Simulation summary

Crystal	Space group	System	Theory	Remark	Interaction energy of the pair (negative for attraction) [eV]
Ta₅MoIr₆	Cm	middle pair	r2SCAN+SOC	doubtful: it includes the strain energy of another functional's geometry	0.060
Mg₁₀NiRh₇Bi₂	I4/mmm	far pair	LDA	doubtful: it includes the strain energy of another functional's geometry	0.005
Al₂₁Si₂P₁₀As₉	P1	middle pair	GGA-PBEsol	doubtful	-0.068
AlSn5Ge8Te14	Cm	far pair	BEEF-vdW	doubtful: it includes the strain energy of another functional's geometry	-0.104
Ga2Al5GeSb8	P1	close pair	GGA-PBEsol	-	-0.032
Sc₄Sn₂S₇N	Fmm2	close pair	LDA	doubtful: the reference from which the result counts may be unsound	1.741
Sr₄Sn₂PO₇	Cmm2	far pair	SevenNet-0 (machine-learned potential)	-	-0.483
Mg2FeCu7In2	Cmm2	close pair	GGA-PBEsol	doubtful	-0.317